- low-density non-crystalline InGaZnO4 (mass density 4.75 g/cm³), In atom (with a share of the trapped electrons; neighbours O at 2.11, 2.11 and 2.17 Å; nearest metal Ga at 2.68 Å; 1.59 Å from the defect) at an O vacancy (charge 0; the missing O was bonded to 1 In and 2 Ga; nearest metals In at 1.6 Å, Ga at 1.6 Å, Ga at 2.5 Å, Ga at 3.3 Å and Ga at 3.6 Å): DFT-r2SCAN (remark: not checked against measurements; a learned potential made the glass; includes a lasting rearrangement of the glass; with the core hole its sign may differ) initial-state In 1s core-level binding energy shift relative to the In average in the defect-free film 0.01 eV, In 1s binding energy shift in the initial-state approximation, relative to the same atom without the defect -0.42 eV